{"compound": "amorphous SiO2", "system": "Mg on Si's site", "method": "HSE06", "remark": "this method missed its lab check; a learned potential made the glass; HSE06 spreads holes too much in silica; often inside a band", "spread (1σ) across sites of the vertical defect level above E_v for charge 0 to -1 [eV]": 0.18}
{"compound": "amorphous lanthanum-silicon-oxygen (18.2 at.% La, 18.2 at.% Si and 63.6 at.% O)", "system": "Si-site Fe", "method": "HSE06", "remark": "this method missed its lab check; a learned potential made the glass; only 2 of 6 sites gave a value", "spread (1σ) across sites of the vertical defect level above E_v for charge 0 to +1 [eV]": 0.10, "spread (1σ) across sites of the vertical defect level above E_v for charge -2 to -3 [eV]": 0.39}
{"compound": "amorphous aluminum-hafnium-oxygen (25 at.% Al, 12.5 at.% Hf and 62.5 at.% O)", "system": "C interstitial", "method": "HSE06", "remark": "this method missed its lab check; a learned potential made the glass; only 3 of 6 sites gave a value", "spread (1σ) across sites of the vertical defect level above E_v for charge +2 to +3 [eV]": 0.34}
{"compound": "amorphous Al2O3", "system": "Os on Al's site", "method": "HSE06", "remark": "this method missed its lab check; a learned potential made the glass; often inside a band", "spread (1σ) across sites of the vertical defect level above E_v for charge +2 to +3 [eV]": 0.43, "spread (1σ) across sites of the vertical defect level above E_v for charge 0 to -1 [eV]": 0.36}
{"compound": "amorphous silicon-nitrogen-oxygen (40 at.% Si, 40 at.% N and 20 at.% O)", "system": "N-site Br", "method": "HSE06", "remark": "this method missed its lab check in oxides; a learned potential made the glass; only 3 of 6 sites gave a value", "spread (1σ) across sites of the vertical defect level above E_v for charge -1 to 0 [eV]": 0.13}
{"compound": "amorphous Si3N4", "system": "N-site Se", "method": "HSE06", "remark": "this method missed its lab check in oxides; a learned potential made the glass; only 2 of 6 sites gave a value", "spread (1σ) across sites of the vertical defect level above E_v for charge -1 to 0 [eV]": 0.57}
{"compound": "amorphous titanium-oxygen (33.3 at.% Ti and 66.7 at.% O)", "system": "O-site F", "method": "HSE06", "remark": "this method missed its lab check; a learned potential made the glass", "spread (1σ) across sites of the vertical defect level above E_v for charge 0 to +1 [eV]": 0.20}
{"compound": "amorphous hafnium-silicon-oxygen (16.7 at.% Hf, 16.7 at.% Si and 66.7 at.% O)", "system": "O-site N", "method": "HSE06", "remark": "this method missed its lab check; a learned potential made the glass; often inside a band", "spread (1σ) across sites of the vertical defect level above E_v for charge 0 to +1 [eV]": 0.13}